ωB97M-V/SMD//B3LYP-D4 gives H3PO4-mediated aqueous-phase hydrolysis of the Si–N linkage in Si(OH)-NH at one vertex of a cage-like silicon nitride cluster, Si4(NH)6, carrying H at its other vertices (3 extra explicit H2O, [etchant] = 1 M, associative pathway) (remark: this method missed its lab check; ωB97M-V's Si-N barriers are far below those from measured etch rates) a Gibbs energy barrier at 25 °C (largest rise from the reactants or any minimum reached first) of 52.3 kJ/mol and a log10 of the Eyring rate per bond in s⁻¹ (25 °C, 1 mol/L of etchant) of 3.6.

r²SCAN gives an O atom (bonded to 1 In and 3 Zn; 3.37 Å from the defect) at an O vacancy holding one H (charge +1; as H on metal; the missing O was bonded to 3 In; nearest metals In at 1.9 Å, In at 2.1 Å, In at 2.1 Å, Zn at 3.2 Å and Zn at 3.4 Å) in low-density a-InGaZnO4 (ρ = 4.75 g/cm³) (remark: not checked against measurements; a learned potential made the glass; without the cell's charged background, about 0.2 eV higher per unit of positive charge; with the core hole its sign may differ) an initial-state O 1s binding-energy shift (relative to its element's mean in the defect-free film) of 0.68 eV and an initial-state O 1s binding-energy shift (relative to the same atom without the defect) of 0.28 eV.